First-principles data

crystal & space group & theory & result \\
\hline
monoclinic Au7Sn3 & C2/m, monoclinic & r²SCAN & energy width ΔE of the hyperbolic window 0.00 eV; mean interband ε″ (800–2500 nm) 64 \\
monoclinic RbKBi2S4 & C2, monoclinic & r2SCAN + SOC & hole-band spin splitting 1 meV; SOC-induced conduction-band spin splitting 16 meV; CB spin-splitting coefficient α 0.14 eV Å \\
ZrV2Ru5B2 & P4/mbm & r²SCAN & mean Bader atomic volume of zirconium 11.6 Å3; mean Bader atomic volume of vanadium 10.6 Å3; mean Bader atomic volume of ruthenium 16.5 Å3; mean Bader atomic volume of boron 7.1 Å3 \\
LaZn2Sn2 & I4/mmm & r²SCAN & absorptive part of the interband relative permittivity at 0.5 eV 36; absorptive part of the interband relative permittivity at 0.75 eV 40; absorptive part of the interband relative permittivity at 1 eV 24; absorptive part of the interband relative permittivity at 1.25 eV 27; absorptive part of the interband relative permittivity at 1.5 eV 37; absorptive part of the interband relative permittivity at 2 eV 21 \\
orthorhombic Tl2MgBrCl3 & Immm, orthorhombic & HSE06 & theoretical lowest direct bandgap 4.67 eV; theoretical fundamental gap including spin–orbit effects 4.06 eV; theoretical smallest same-k valence-to-conduction gap with SOC 4.39 eV \\
TlAg3HfTe4 & P-43m & r2SCAN+rVV10 & electron effective mass m* 0.71 mₑ \\
CsRb3Mg2Sn2 & Pm & r2SCAN shifted to the HSE06 gap & static refractive index n(0) 3.21; ion-clamped dielectric constant 10.3; refractive index n (λ = 589 nm) 3.35; long-wavelength birefringence 0.602; birefringence (λ = 589 nm) 1.537; direct optical absorption onset E_onset at 1 μm⁻¹ 0.88 eV \\
orthorhombic Ti3Ru4Sn & Pmmm, orthorhombic & r²SCAN & ΔH_f -0.70 eV atom⁻¹ \\
orthorhombic SrMg4Ga2 & Cmmm, orthorhombic & r²SCAN & energy width ΔE of the hyperbolic window 0.00 eV; mean interband ε″ (800–2500 nm) 31 \\
tetragonal Y2Ir3ZnGe4 & P-4m2, tetragonal & r²SCAN & minimum iridium–germanium bond distance d_min 2.40 Å; minimum zinc–germanium bond distance d_min 2.53 Å; minimum yttrium–germanium bond distance d_min 3.18 Å \\
tetragonal Sc2Fe5AlB2 & P4/mbm, tetragonal & r²SCAN & magnetization M 0.76 Bohr magnetons per atom \\
tetragonal SrZn2Ga2 & I4/mmm, tetragonal & r²SCAN & Sr 4d contribution to N(E_F) in states per eV per Sr atom 0.37; Zn 3d contribution to N(E_F) in states per eV per Zn atom 0.012; Ga 4s contribution to N(E_F) in states per eV per Ga atom 0.037; Ga 4p contribution to N(E_F) in states per eV per Ga atom 0.44 \\